Ni2Te3O8(110) in C2/c, monoclinic / r²SCAN / surface formation energy: 0.44 J/m2
sodium tin bromide(10-14) in R3c, rhombohedral / r2SCAN+rVV10 / surface formation energy: 0.21 J/m2
Pd6PbSn(112) in P4/mmm, tetragonal / r²SCAN / surface formation energy: 1.19 J/m2
ordered TaGe0.5Si1.5(001) in P4mm, tetragonal / r²SCAN / surface formation energy: 1.52 J/m2
Hf2TiNb3O9N3 in P21, (10-1) surface / r²SCAN / surface formation energy: 1.43 J/m2
MgCu2Sn(11-20) in P6_3/mmc, hexagonal / r²SCAN / surface formation energy: 0.73 J/m2
LaAg8Al4(310) in I4/mmm, tetragonal / r²SCAN / surface formation energy: 1.15 J/m2
CaAuSi3 in I4mm, (112) surface / r²SCAN / surface formation energy: 0.78 J/m2
TiGeF6 in Cc, (010) surface / r²SCAN / surface formation energy: 0.10 J/m2
Sr2InSbO6 in P21/c, (11-1) surface / r²SCAN / surface formation energy: 1.32 J/m2
(BF3)(CF4)2(ClO2F) in P1, triclinic, (01-1) surface plane / r2SCAN+rVV10 / surface formation energy: 0.08 J/m2
Mo2SiAs(11-20) in P-6m2, hexagonal / r²SCAN / surface formation energy: 2.21 J/m2